When Ca3SiO5 in #140 is calculated with MACE-MPA-0 (machine-learned potential), the isotropic shear modulus μ (Hill approximation) is 57.77 GPa, the Hill Young's modulus EH is 144.2 GPa, the single-crystal elastic constant C11 is 153.4 GPa, the single-crystal elastic constant C12 is 47.53 GPa, the single-crystal elastic constant C13 is 69.03 GPa and the single-crystal elastic constant C33 is 193.5 GPa. Experiment gives Ca3SiO5 (phase not stated) a Young's modulus of 135 GPa.
We ran EAM (force field) on W3Ta2TiAl2 in #6 and found that its isotropic shear modulus μ (Hill approximation) is 74.94 GPa, its Hill Young's modulus EH is 200.3 GPa, its Poisson's ratio νH in the Hill approximation is 0.336, its vL (polycrystal) is 5.025 km s⁻¹, its S-wave velocity of the polycrystalline material is 2.496 km s⁻¹ and its Debye temperature derived from elastic moduli is 321.1 K.